[r²SCAN+U] Al3ScCo2O8 in R-3m: crystal density = 4.37 g/cm3, energy above the lowest-energy combination of other phases = 40 meV/atom
[r²SCAN+rVV10] GaFeSi in Pmmm: crystal density = 6.06 g/cm3, energy above the lowest-energy combination of other phases = 159 meV/atom, cohesion energy = 4.32 eV per atom, density of states at the Fermi energy = 0.44 per eV per atom
[r²SCAN+U] α-CuI2O6: crystal density = 5.19 g/cm3, energy above the lowest-energy combination of other phases = -60 meV/atom; vs experiment: density = 5.275 g/cm³ (α, monoclinic)
[DFT-r2SCAN] Pt4Ni12Sc6Si7 in F-43m: crystal density = 8.24 g/cm3, energy above the lowest-energy combination of other phases = 29 meV/atom, cohesion energy = 5.51 eV per atom, density of states at the Fermi energy = 0.60 per eV per atom
[r²SCAN+rVV10] ThCuCsTe3 in Cmcm: crystal density = 6.25 g/cm3, energy above the lowest-energy combination of other phases = -42 meV/atom, cohesion energy = 4.32 eV per atom
[DFT-r2SCAN] ZrNi2Sb in Pnma: crystal density = 8.42 g/cm3, energy above the lowest-energy combination of other phases = 210 meV/atom, cohesion energy = 4.79 eV per atom, density of states at the Fermi energy = 0.65 per eV per atom
[DFT-r2SCAN] Mn4Ir5Au3Al2 in P4mm: crystal density = 14.69 g/cm3, energy above the lowest-energy combination of other phases = 77 meV/atom, cohesion energy = 5.21 eV per atom, density of states at the Fermi energy = 0.47 per eV per atom
[r²SCAN+rVV10] PtLa12Ca2Te13 in R-3: crystal density = 6.43 g/cm3, energy above the lowest-energy combination of other phases = 7 meV/atom, cohesion energy = 5.16 eV per atom, density of states at the Fermi energy = 0.56 per eV per atom